Simulation summary

α-gallium nitride, gallium vacancy (V_Ga), charge -2, spin 1/2, about Cs symmetry, nucleus: Ga with 4 N at 1.92 to 1.95 Å, 1.93 Å from the atom with the most spin
functional: HSE06
remark: the isotropic part lacks core polarization
smallest-magnitude principal value of the ⁶⁹Ga hyperfine tensor: -90.8 MHz
intermediate-magnitude principal value of the ⁶⁹Ga hyperfine tensor: -98.7 MHz
⁶⁹Ga A-tensor eigenvalue of largest magnitude: -102 MHz